According to MACE-MPA-0 (machine-learned potential), rhombohedral CuGaLaPt (space group R3m) has a bulk modulus K of 67 GPa. According to HSE06, ZrTa2Rh9 (space group P-3m1) has a bulk modulus K of 276 GPa.